Calculated properties

Calculations on silicon atom replacing aluminum at the Σ3 [1-10](112) symmetric tilt grain boundary in RhAl of CsCl type (one solute atom per 0.87 nm²) with PBEsol (remark: not checked against measurements) yield an E_seg,min (from a substitutional site in bulk RhAl, negative if bound) of -0.34 eV.